DFT results

At the PBEsol level, VRhTe (F-43m) (remark: without LO-TO splitting) shows a highest optical phonon frequency at Γ of 185 1/cm.